Simulation summary

- rubidium tetrafluoroferrate(III) (No. 123): DFT-PBEsol formation energy per atom -2.41 eV atom⁻¹
- Al2 Cd1 O6 Zn2 (No. 160): DFT-PBE formation energy per atom -1.94 eV atom⁻¹
- Ta4VN5 (P-6m2): DFT-PBE (remark: doubtful: it includes the strain energy of another functional's geometry) formation energy per atom -1.13 eV atom⁻¹
- Al5 In1 N5 P1 (No. 156): PET-OMAD-S (machine-learned potential) formation energy per atom -1.07 eV atom⁻¹